First-principles data

PBEsol run on Hf2SrBaO6 in P4/mmm, tetragonal finished: lattice constant a = 4.125 Å, lattice constant c = 8.249 Å, density = 8.020 g/cm³, mean distance to the nearest neighbour = 2.224 Å, shortest distance from Hf to its first shell of neighbours = 2.035 Å, longest distance from Hf to its first shell of neighbours = 2.089 Å